Computed values

Q: What does transition-state theory with Eckart tunneling on PW6B95-D3(BJ)//ωB97X-D3(BJ) give for the gas-phase protolysis RuOClF3 + HCl → RuOCl2F2 + HF (remark: the same calculation in ωB97M-V missed its lab check on rates)?
A: The log10 of the high-pressure-limit rate constant (cm³ molecule⁻¹ s⁻¹) at 100 °C is -18.7, the log10 of the high-pressure-limit rate constant (cm³ molecule⁻¹ s⁻¹) at 200 °C is -17.6, the log10 of the high-pressure-limit rate constant (cm³ molecule⁻¹ s⁻¹) at 300 °C is -16.9 and the log10 of the high-pressure-limit rate constant (cm³ molecule⁻¹ s⁻¹) at 400 °C is -16.3.

Q: What does transition-state theory with Eckart tunneling on r2SCAN-D4//ωB97X-D3(BJ) give for WH3(O)Cl + SiH4 → WH4(O) + SiH3Cl (gas-phase ligand exchange) (remark: not checked against measurements)?
A: The log10 of the high-pressure-limit rate constant (cm³ molecule⁻¹ s⁻¹) at 100 °C is -24.7, the log10 of the high-pressure-limit rate constant (cm³ molecule⁻¹ s⁻¹) at 200 °C is -21.6, the log10 of the high-pressure-limit rate constant (cm³ molecule⁻¹ s⁻¹) at 300 °C is -20.0 and the log10 of the high-pressure-limit rate constant (cm³ molecule⁻¹ s⁻¹) at 400 °C is -18.9.

Task: estimate the transition-state theory with Eckart tunneling on PW6B95-D3(BJ)//ωB97X-D3(BJ) result for the gas-phase protolysis In(CH3)3 + CH3C(O)OH → In(CH3C(O)O)(CH3)2 + CH4 (remark: the same calculation in ωB97M-V missed its lab check on rates; overstated, as the saddle lies below the reactants).
Answer: log10 of the high-pressure-limit rate constant (cm³ molecule⁻¹ s⁻¹) at 100 °C -12.5, log10 of the high-pressure-limit rate constant (cm³ molecule⁻¹ s⁻¹) at 200 °C -13.1, log10 of the high-pressure-limit rate constant (cm³ molecule⁻¹ s⁻¹) at 300 °C -13.4 and log10 of the high-pressure-limit rate constant (cm³ molecule⁻¹ s⁻¹) at 400 °C -13.6

Task: estimate the transition-state theory with Eckart tunneling on ωB97M-V//ωB97X-D3(BJ) result for Al(C2H5)3 + SiCl(CH3)3 → Al(C2H5)2Cl + Si(CH2CH3)(CH3)3 (gas-phase ligand exchange) (remark: not checked against measurements).
Answer: log10 of the high-pressure-limit rate constant (cm³ molecule⁻¹ s⁻¹) at 100 °C -27.8, log10 of the high-pressure-limit rate constant (cm³ molecule⁻¹ s⁻¹) at 200 °C -25.3, log10 of the high-pressure-limit rate constant (cm³ molecule⁻¹ s⁻¹) at 300 °C -23.7 and log10 of the high-pressure-limit rate constant (cm³ molecule⁻¹ s⁻¹) at 400 °C -22.5

Q: What does transition-state theory with Eckart tunneling on CCSD(T)//ωB97X-D3(BJ) give for the gas-phase protolysis SiHClI2 + HCl → SiCl2I2 + H2 (remark: the same calculation in ωB97M-V missed its lab check on rates; its basis overbinds saddles with such heavy atoms, so the barrier is probably too low)?
A: The log10 of the high-pressure-limit rate constant (cm³ molecule⁻¹ s⁻¹) at 100 °C is -39.0, the log10 of the high-pressure-limit rate constant (cm³ molecule⁻¹ s⁻¹) at 200 °C is -33.7, the log10 of the high-pressure-limit rate constant (cm³ molecule⁻¹ s⁻¹) at 300 °C is -30.1 and the log10 of the high-pressure-limit rate constant (cm³ molecule⁻¹ s⁻¹) at 400 °C is -27.6.

Q: What does transition-state theory with Eckart tunneling on r2SCAN-D4//ωB97X-D3(BJ) give for the gas-phase oxidative addition NbHCp2 + CH3OH → NbH2(CH3O)Cp2 (remark: the same calculation in ωB97M-V missed its lab check on rates; needs a change of spin, so may be far slower; may be far slower at low pressure)?
A: The log10 of the HPL rate coefficient (cm³ molecule⁻¹ s⁻¹) on the singlet PES at 100 °C is -15.9, the log10 of the HPL rate coefficient (cm³ molecule⁻¹ s⁻¹) on the singlet PES at 200 °C is -15.8, the log10 of the HPL rate coefficient (cm³ molecule⁻¹ s⁻¹) on the singlet PES at 300 °C is -15.7 and the log10 of the HPL rate coefficient (cm³ molecule⁻¹ s⁻¹) on the singlet PES at 400 °C is -15.6.

Q: What does transition-state theory with Eckart tunneling on CCSD(T)//ωB97X-D3(BJ) give for the gas-phase formation of TaF2I3 and HF from TaF3I2 and HI by protonolysis (remark: the same calculation in ωB97M-V missed its lab check on rates; its basis overbinds saddles with such heavy atoms, so the barrier is probably too low)?
A: The log10 of the high-pressure-limit rate constant (cm³ molecule⁻¹ s⁻¹) at 100 °C is -18.9, the log10 of the high-pressure-limit rate constant (cm³ molecule⁻¹ s⁻¹) at 200 °C is -17.9, the log10 of the high-pressure-limit rate constant (cm³ molecule⁻¹ s⁻¹) at 300 °C is -17.2 and the log10 of the high-pressure-limit rate constant (cm³ molecule⁻¹ s⁻¹) at 400 °C is -16.7.

Task: estimate the transition-state theory with Eckart tunneling on PW6B95-D3(BJ)//ωB97X-D3(BJ) result for the gas-phase ligand exchange Cu(dmap)2 + AlCl3 → Cu(dmap)Cl + Al(dmap)Cl2 (dmap: 1-dimethylamino-2-propoxide) (remark: not checked against measurements; in ωB97M-V at 300 °C it's limited by collisions, so only an upper bound; overstated, as the saddle lies below the reactants; the pair may be trapped as a complex).
Answer: log10 of the high-pressure-limit rate constant (cm³ molecule⁻¹ s⁻¹) at 100 °C -9.6, log10 of the high-pressure-limit rate constant (cm³ molecule⁻¹ s⁻¹) at 200 °C -9.6, log10 of the high-pressure-limit rate constant (cm³ molecule⁻¹ s⁻¹) at 300 °C -9.5 and log10 of the high-pressure-limit rate constant (cm³ molecule⁻¹ s⁻¹) at 400 °C -9.5

Q: What does transition-state theory with Eckart tunneling on PW6B95-D3(BJ)//ωB97X-D3(BJ) give for the bimolecular gas-phase insertion step GeH2 + TiBr4 → Ti(GeH2Br)Br3 (remark: the same calculation in ωB97M-V missed its lab check on rates; overstated, as the saddle lies below the reactants; may be far slower at low pressure)?
A: The log10 of the high-pressure-limit rate constant (cm³ molecule⁻¹ s⁻¹) at 100 °C is -9.7, the log10 of the high-pressure-limit rate constant (cm³ molecule⁻¹ s⁻¹) at 200 °C is -10.1, the log10 of the high-pressure-limit rate constant (cm³ molecule⁻¹ s⁻¹) at 300 °C is -10.5 and the log10 of the high-pressure-limit rate constant (cm³ molecule⁻¹ s⁻¹) at 400 °C is -10.9.

Q: What does transition-state theory with Eckart tunneling on ωB97M-V//ωB97X-D3(BJ) give for the bimolecular gas-phase insertion step SiF2 + CuI → Cu(SiF2I) (remark: this method missed its lab check on rates; in ωB97M-V at 300 °C it's limited by collisions, so only an upper bound; part of the path wasn't followed, so the barrier may be higher; overstated, as the saddle lies below the reactants; may be far slower at low pressure)?
A: The log10 of the high-pressure-limit rate constant (cm³ molecule⁻¹ s⁻¹) at 100 °C is -9.5, the log10 of the high-pressure-limit rate constant (cm³ molecule⁻¹ s⁻¹) at 200 °C is -9.5, the log10 of the high-pressure-limit rate constant (cm³ molecule⁻¹ s⁻¹) at 300 °C is -9.4 and the log10 of the high-pressure-limit rate constant (cm³ molecule⁻¹ s⁻¹) at 400 °C is -9.4.

Task: estimate the transition-state theory with Eckart tunneling on PW6B95-D3(BJ)//ωB97X-D3(BJ) result for the gas-phase formation of SiH(CH3)(OCH3)2 and CH4 from SiH(CH3)2(OCH3) and CH3OH by protonolysis (remark: the same calculation in ωB97M-V missed its lab check on rates).
Answer: log10 of the high-pressure-limit rate constant (cm³ molecule⁻¹ s⁻¹) at 100 °C -36.7, log10 of the high-pressure-limit rate constant (cm³ molecule⁻¹ s⁻¹) at 200 °C -32.2, log10 of the high-pressure-limit rate constant (cm³ molecule⁻¹ s⁻¹) at 300 °C -29.1 and log10 of the high-pressure-limit rate constant (cm³ molecule⁻¹ s⁻¹) at 400 °C -27.0

Task: estimate the transition-state theory with Eckart tunneling on PW6B95-D3(BJ)//ωB97X-D3(BJ) result for the formation of RuH(dmbd)(SH)(CO)2 by gas-phase oxidative addition of H2S to Ru(dmbd)(CO)2 (dmbd: 2,3-dimethylbutadiene) (remark: the same calculation in ωB97M-V missed its lab check on rates; overstated, as the saddle lies below the reactants; may be far slower at low pressure).
Answer: log10 of the high-pressure-limit rate constant (cm³ molecule⁻¹ s⁻¹) at 100 °C -11.0, log10 of the high-pressure-limit rate constant (cm³ molecule⁻¹ s⁻¹) at 200 °C -11.6, log10 of the high-pressure-limit rate constant (cm³ molecule⁻¹ s⁻¹) at 300 °C -12.0 and log10 of the high-pressure-limit rate constant (cm³ molecule⁻¹ s⁻¹) at 400 °C -12.3